Li$_4$MgZr$_{15}$N$_{20}$ (I4/m) by r2SCAN, from the optical spectrum -> free-carrier plasma frequency ω$_p$ 4.75 eV
AgNiCoO$_4$ (Pnma) by HSE06 -> computed energy gap 1.3 eV
Ta$_2$V$_3$Si (P6$_3$/mmc), start: r²SCAN by G0W0@r2SCAN -> hot-electron lifetime at 2 eV (G0W0) 7.6 fs, G0W0 electron inelastic mean free path at 2 eV 1.7 nm, τ$_h$ at 2 eV (G₀W₀) 3.0 fs, inelastic scattering length of holes at 2 eV in the G0W0 approximation 0.6 nm, G0W0 electron inelastic mean free path at 5 eV 0.4 nm
GaSi$_3$C$_3$N (Pm) by Boltzmann equation in the hybrid HSE06 -> coherence (tunnelling) conductivity normalised to total κ$_L$ at room temperature (HSE06 + BTE) 0.04 %, ratio of largest to smallest principal lattice thermal conductivity at room temperature from the phonon Boltzmann equation at the HSE06 level 1.34, phonon thermal conductivity κ$_{ph}$ in the direction where it is lowest, from the Boltzmann equation with HSE06 at room temperature 149.43 W/(m K), phonon ⟨Γ/ω⟩ at room temperature (HSE06, BTE) 0.22 %, Tr(κ$_{ph}$)/3 at room temperature at the HSE06 level 169.28 W/(m K)
Ir$_8$ZnAl$_7$ (Pm$\bar{3}$m), spin-orbit: if heavy by the Boltzmann equation for a metal (r2SCAN, scaled by Ziman's formula, with PBEsol's spin-orbit correction) -> phonon contribution to the resistivity at 77 K from Ziman's formula with the r2SCAN functional and any spin-orbit coupling (SOC) correction 0.31 μΩ-cm
Mg$_4$MnO$_5$ (I4/m), temperature: 300 by r2SCAN+U (remark: without scattering by spins) -> lattice thermal conductivity along the most conductive direction at room temperature (BTE, r2SCAN+U) 19.46 W/(m K), directionally averaged isotopically pure lattice thermal conductivity κ$_{lat}$ at room temperature from the Boltzmann transport equation with r²SCAN+U 19.72 W/(m K), BTE-calculated LTC along the a axis at room temperature using r2SCAN+U 19.46 W/(m K), κ$_{lat}$,b (300 K, BTE, r²SCAN+U) 19.46 W/(m K), phonon thermal conductivity in the c direction at room temperature from the BTE with r2SCAN+U force constants 18.72 W/(m K)
As2TeO8 (C2/m) by vdW-DF3-opt2 -> net magnetic moment μ 0.0 Bohr magnetons per atom
CuAuWTe$_4$ (I222) by r2SCAN -> net magnetic moment μ 0.0 Bohr magnetons per atom